crystal & space group & case & theory & remark & result \\
\hline
monoclinic BiTe₂ & C2/m & ultrathin sheet, 2 layers thick & r2SCAN+D3(BJ) & - & cleavage energy 0.44 J/m² \\
Ta2MoN3 & Pmc21 & (110) surface, 8.2 Å film & HSE06 & - & calculated band gap 0.00 eV \\
monoclinic CNbV & C2/m & (010) surface, film thickness 9.0 Å & r2SCAN & - & mean distance to the nearest neighbour 2.052 Å; distance between the film's outermost nuclei 7.618 Å; shortest distance between two atoms 2.000 Å \\
Hf4C3N & - & (110) film, about 11 Å thick ({100} on the underlying cubic axes) & HSE06 & - & density of states within about 0.2 eV of the Fermi level 0.122 states/eV per atom \\
tetragonal Ni₂PtSc₃ & P4/mmm & - & r2SCAN & - & formation energy -0.76 eV per atom \\
tetragonal Hf₂MnPd₉ & P4/mmm & neutral manganese-on-hafnium antisite defect, 24-atom supercell & PBEsol & - & density of states within about 0.4 eV of the Fermi level 0.673 states/eV per atom; spin polarisation near the Fermi level 15.94 %; net spin moment of the cell 12.34 μB; largest spin moment on one atom 3.955 μB \\
NbW3Mo2C3 & P3m1 & - & HSE06 & - & density of states within about 0.4 eV of the Fermi level 0.348 states/eV per atom \\
hexagonal InMg₇ & P-6m2 & tin replacing magnesium (site 2 of 3), dopant: Sn, 2.38% & r2SCAN & - & density of states within about 0.4 eV of the Fermi level 0.392 states/eV per atom \\
MnCoPt4Ni8 & P-1 & - & HSE06 & doubtful: it includes the strain energy of another functional's geometry & energy of mixing from CoPt2Ni4 and MnPt2Ni4 in the C2/m structure -12.97 meV/atom \\
orthorhombic GaMg₆Zn & Amm2 & cadmium replacing gallium, 1 in every 8 substituted & BEEF-vdW & - & density of states within about 0.4 eV of the Fermi level 0.378 states/eV per atom \\
tetragonal Co₂Fe₅MnNi₂ & P4mm & iridium replacing cobalt (next to 4 Co and 8 Fe), dopant: Ir, 10% & PBEsol & doubtful & lattice constant a 2.451 Å; lattice constant c 17.57 Å; mean distance from the doped site to its 12 nearest neighbours 2.509 Å; change in volume per atom 0.483 % \\
monoclinic Ag₂GaMg₂Y₂ & Cm & - & HSE06 & - & calculated band gap 0.00 eV \\
monoclinic FInO₃Se & P2₁/m & - & SevenNet-0 (machine-learned potential) & - & formation energy -1.43 eV per atom \\
L12 Co₃V & - & gold replacing vanadium, 1 in every 8 substituted & rMS-RPBEl & - & density of states within about 0.4 eV of the Fermi level 0.979 states/eV per atom \\
rhombohedral In₃Te₄Y & R-3m & - & HSE06 & - & density of states within about 0.4 eV of the Fermi level 0.217 states/eV per atom \\
trigonal IrPt₂ & P-3m1 & (10-10) surface, film thickness 7.2 Å & PBEsol & - & surface energy 2.30 J/m² \\